cesium hexabromotungstate(IV) [Fm-3m, No. 225], (111) slab, 12.2 Å film | HSE03 | calculated VBM–CBM gap: 0.00 eV
AuAgCuIn3 [C2/m, No. 12], (110) slab, 4.7 Å film | r2SCAN+SOC | calculated VBM–CBM gap: 0.00 eV
TaCu, (101) film, about 10 Å thick ({221} on the underlying cubic axes), with Ag for the outermost Cu | HSE06 | calculated VBM–CBM gap: 0.00 eV
CuAg3Zn2Si2S8 [P1, No. 1] | HSE06 | calculated VBM–CBM gap: 2.54 eV
YTe2 [P4/nmm, No. 129] | r2SCAN+SOC | calculated VBM–CBM gap: 0.00 eV
RhAgCu5Ta [P4/mmm] | PBEsol | calculated VBM–CBM gap: 0.00 eV
NaAgC2 [P4/mmm, No. 123] | MS-PBEl | calculated VBM–CBM gap: 1.44 eV
Ca6Sn2NF [Fm-3m] | BEEF-vdW | calculated VBM–CBM gap: 0.20 eV